Computed values

formula, space group, method, remark, result
hexagonal CsHgNO3Cl2, No. 194, LAK, doubtful: it includes the strain energy of another functional's geometry, ΔEf -0.98 eV atom⁻¹
cubic VAl12, No. 204, PET-OMat-S (machine-learned potential), -, longitudinal sound speed in the polycrystalline material 6.898 km/s; polycrystalline transverse sound velocity 3.856 km/s; elastic Debye temperature θD 499.7 K